Simulation summary

According to DFT (r2SCAN), TiTa$_3$C$_4$ (C2/m) has an E$_f$ of -0.85 eV/atom. According to DFT-PBEsol, ordered Mg$_{0.25}$Cd$_{0.25}$Zn$_{0.5}$Te (Amm2) has an E$_f$ of -0.48 eV/atom. At the DFT (r2SCAN) level, NaRhBr$_6$ (R$\bar{3}$) shows an E$_f$ of -0.73 eV/atom. According to DFT (r2SCAN), ordered Hf$_{0.75}$Zr$_{0.25}$Fe (I4/mmm) (I4/mmm ordered phase, 50% dissimilar pairs) (remark: doubtful: two programs disagree under PBEsol) has an E$_f$ of -0.12 eV/atom. At the DFT-PBEsol level, Ce3ZnN (P4/mmm) shows an E$_f$ of -0.67 eV/atom. According to hybrid DFT (HSE06), K$_2$Sc$_2$As$_2$O (I4/mmm) (remark: doubtful: it includes the strain energy of another functional's geometry) has an E$_f$ of -1.67 eV/atom. At the MACE-MPA-0 (machine-learned potential) level, Fe$_2$Co$_3$Al (P$\bar{3}$m1) shows an E$_f$ of -0.25 eV/atom. At the LAK level, Al$_3$GaNPAs$_2$ (Cm) shows an E$_f$ of -0.62 eV/atom. At the MACE-MPA-0 (machine-learned potential) level, CuSc$_2$AlO$_5$ (P3m1) (remark: doubtful: it includes the strain energy of another functional's geometry) shows an E$_f$ of -2.65 eV/atom. According to BLYP, CaCu$_4$In$_2$Sn (R$\bar{3}$m) (remark: doubtful: it includes the strain energy of another functional's geometry) has an E$_f$ of 0.02 eV/atom. According to DFT (r2SCAN), SnGe$_4$Pb (P3m1) has an E$_f$ of 0.14 eV/atom. According to MACE-MPA-0 (machine-learned potential), Au$_4$CuIn (F$\bar{4}$3m) has an E$_f$ of 0.12 eV/atom. According to rSCAN, Pd2Ni2GeTa (P4mm) (remark: doubtful: it includes the strain energy of another functional's geometry) has an E$_f$ of -0.20 eV/atom. At the hybrid DFT (HSE06) level, La$_3$YBiSb$_3$ (Amm2) (remark: doubtful: it includes the strain energy of another functional's geometry) shows an E$_f$ of -1.43 eV/atom. At the DFT (r2SCAN) level, Ir$_3$Co$_{13}$ (Cmm2) (remark: doubtful: it includes the strain energy of another functional's geometry) shows an E$_f$ of 0.03 eV/atom. According to DFT-PBEsol, Ta6CN5 (Amm2) has an E$_f$ of -1.21 eV/atom.